Simulation summary

Q: What does r2SCAN+rVV10 give for Ta in an interstitial position (Ta$_\text{i}$) in tellurium-I (remark: the spin is unsure; a lower state may be missing)?
A: The local moment on the Ta atom (charge 0, in its PAW sphere) is 0.29 μB.

Q: What does r2SCAN give for Ta in an interstitial position (Ta$_\text{i}$) in alpha-calcium fluoride (remark: the spin is unsure; a lower state may be missing; this charge state isn't settled)?
A: The local moment on the Ta atom (charge +4, in its PAW sphere) is 0.74 μB, the local moment on the Ta atom (charge +3, in its PAW sphere) is 1.41 μB, the local moment on the Ta atom (charge +2, in its PAW sphere) is 0.68 μB, the local moment on the Ta atom (charge 0, in its PAW sphere) is 1.56 μB and the local moment on the Ta atom (charge -1, in its PAW sphere) is 1.14 μB.